NbOSe (P63mc); PBE; density of electronic states g(E) within roughly 0.2 eV on either side of the Fermi level: 1.224 states/eV per atom